| formula | symmetry | functional | remark | result |
|---|---|---|---|---|
| InMoO4F | #12 | DFT-r2SCAN | - | electron DOS effective mass 5.1 m_e; effective density of states in the conduction band at 300 K 2.9e+20 per cm³; energy separation between the two lowest conduction bands 0.35 eV; hole effective mass mp* 5.6 m_e; m*_DOS,h 8.9 m_e; effective density of states in the valence band at 300 K 6.6e+20 per cm³ |
| W3Ru intermetallic | #223 | DFT-r2SCAN | metallic, and in good metals electrons carry most of the heat | B/G 2.29; longitudinal wave velocity 5.38 km/s; shear sound velocity 2.83 km/s; Debye sound velocity vD 3.16 km/s; Debye temperature θD 378 K; κph,min 0.99 W/(m K) |